First-principles data

- monoclinic HfO2 in P21/c, Sn on Hf's site next to interstitial H: DFT (r2SCAN) metastable (0/1+) charge transition level above the VBM 3.69 eV, metastable (1-/0) charge transition level above the VBM 2.77 eV, metastable (2-/1-) charge transition level above the VBM 4.22 eV, metastable (3-/2-) charge transition level above the VBM 3.65 eV